| Compound | System | Theory | Remark | Gallium 2p core-level binding energy minus its mean value in the film without defects [eV] |
|---|---|---|---|---|
| amorphous Ga-Zn oxide (Ga:Zn = 1:1) | Ga atom (neighbours O at 1.86, 1.87, 1.88, 2.09 and 2.15 Å; nearest metal Zn at 2.90 Å; 2.61 Å from the defect) at interstitial H (charge +1; as a hydroxyl; nearest metals Ga at 2.4 Å, Zn at 2.6 Å, Zn at 2.6 Å, Ga at 2.6 Å and Zn at 2.7 Å) | LAK ΔSCF on r²SCAN geometries | not checked against measurements; a learned potential made the glass; without the cell's charged background, about 0.2 eV higher per unit of positive charge | 0.59 |
| In-Ga-O in the amorphous phase (In:Ga at. ratio 1:2) | Ga atom (with a share of the trapped electrons; neighbours O at 1.84 and 2.07 Å; nearest metal In at 2.75 Å; 0.8 Å from the defect) at an O vacancy with one H 2.7 Å away (charge -1; as H on metal; the missing O was bonded to 1 In and 2 Ga; the metals nearest to the vacant site are Ga at 0.8 Å, In at 2.3 Å, Ga at 2.8 Å, Ga at 3.2 Å and Ga at 3.5 Å) | r²SCAN ΔSCF | not checked against measurements; a learned potential made the glass; metals trap two of the electrons, and in HSE06 such forms are almost never as stable as charge +1; without the cell's charged background, about 0.2 eV higher per unit of positive charge | -0.25 |
| In-Ga-O in the amorphous phase (In:Ga at. ratio 2:1) | Ga atom (neighbours O at 1.86, 1.88, 2.00 and 2.01 Å; H at 1.90 Å; nearest metal In at 3.17 Å; 1.9 Å from the defect) at an O vacancy holding one H (charge +1; as H on metal; the missing O was bonded to 2 In and 1 Ga; nearest metals Ga at 2.0 Å, In at 2.1 Å, In at 2.2 Å, In at 3.4 Å and In at 3.6 Å) | LAK ΔSCF on r²SCAN geometries | not checked against measurements; a learned potential made the glass; includes a lasting rearrangement of the glass; without the cell's charged background, about 0.2 eV higher per unit of positive charge | 0.47 |
| Ga-Zn-O in the amorphous phase (Ga:Zn at. ratio 5:1) | Ga atom (neighbours O at 1.86, 1.87, 1.96 and 2.18 Å; H at 1.55 Å; nearest metal Ga at 2.77 Å; 1.55 Å from the defect) at interstitial H (charge -1; as H on metal; nearest metals Ga at 1.6 Å, Ga at 2.1 Å, Ga at 2.5 Å, Ga at 3.0 Å and Ga at 3.7 Å) | r²SCAN ΔSCF | not checked against measurements; a learned potential made the glass; usually not the lowest form at this charge; includes a lasting rearrangement of the glass; without the cell's charged background, about 0.2 eV higher per unit of positive charge | -0.44 |
| In-Ga-O in the amorphous phase (In:Ga at. ratio 1:5) | Ga atom (neighbours O at 1.87, 1.90, 1.96 and 1.98 Å; H at 1.61 Å; nearest metal Ga at 2.75 Å; 1.61 Å from the defect) at an O vacancy with two H 3.9 and 4.1 Å away (charge 0; as two H on metals; the missing O was bonded to 3 Ga; the metals nearest to the vacant site are Ga at 2.1 Å, Ga at 2.1 Å, Ga at 2.8 Å, Ga at 2.9 Å and Ga at 2.9 Å) | r²SCAN ΔSCF | not checked against measurements; a learned potential made the glass; includes a lasting rearrangement of the glass | -0.65 |